Calculated properties

formula & symmetry & theory & cohesive energy by AFQMC per volume [eV/Å³] \\
\hline
orthorhombic MgBe₂O₃ & Cmc2₁ & derived from r2SCAN and from AFQMC on cohesion (with the RPA's size correction) & 0.711 \\